Calculated properties

r²SCAN run on LaPdZn (P63/mmc, hexagonal) finished: elastic constant (C11) = 110 GPa, elastic constant (C12) = 101 GPa, elastic constant (C13) = 54.0 GPa, elastic constant (C33) = 80.5 GPa, elastic constant (C44) = 18.8 GPa
r²SCAN run on Zr4GaAl (P4/mcc, tetragonal) finished: elastic constant (C11) = 149 GPa, elastic constant (C12) = 85.6 GPa, elastic constant (C13) = 82.7 GPa, elastic constant (C33) = 178 GPa, elastic constant (C44) = 81.6 GPa, elastic constant (C66) = 56.0 GPa
r²SCAN run on MnRh5In4 (P4/mmm, tetragonal) finished: elastic constant (C11) = 240 GPa, elastic constant (C12) = 140 GPa, elastic constant (C13) = 139 GPa, elastic constant (C33) = 241 GPa, elastic constant (C44) = 93.2 GPa, elastic constant (C66) = 95.0 GPa
r²SCAN run on Au7Al (Fm-3m, cubic) finished: elastic constant (C11) = 170 GPa, elastic constant (C12) = 144 GPa, elastic constant (C44) = 27.2 GPa
r²SCAN run on Mg2PdSi2 (C2/m, monoclinic) finished: elastic constant (C44) = 25.1 GPa, elastic constant (C55) = 69.3 GPa, elastic constant (C66) = 28.3 GPa, elastic constant (C15) = 5.8 GPa, elastic constant (C25) = 13.7 GPa, elastic constant (C35) = 2.0 GPa
r²SCAN run on CuIn2F8 (C2/m, monoclinic) finished: elastic constant (C44) = 6.2 GPa, elastic constant (C55) = 72.8 GPa, elastic constant (C66) = 23.9 GPa, elastic constant (C15) = -55.4 GPa, elastic constant (C25) = 21.7 GPa, elastic constant (C35) = -10.7 GPa
r²SCAN run on Mn2CoZnN (P4/mmm, tetragonal) finished: elastic constant (C11) = 311 GPa, elastic constant (C12) = 76.6 GPa, elastic constant (C13) = 95.9 GPa, elastic constant (C33) = 293 GPa, elastic constant (C44) = 75.8 GPa, elastic constant (C66) = 80.9 GPa
r²SCAN run on YPtZn (Pnma, orthorhombic) finished: elastic constant (C11) = 155 GPa, elastic constant (C12) = 103 GPa, elastic constant (C13) = 70.8 GPa, elastic constant (C22) = 143 GPa, elastic constant (C23) = 113 GPa, elastic constant (C33) = 155 GPa